Computed values

Compound; Symmetry; System; Method; Result
Ruddlesden-Popper strontium orthotitanate; I4/mmm; (010)-oriented surface; r2SCAN meta-GGA; IP 4.10 eV
K2GeAs2; Ibam; (010) surface; r2SCAN+rVV10; "CBM depth below vacuum (semi-local functional) 1.91 eV; ionization energy (IE) calculated with a semilocal XC functional 3.00 eV"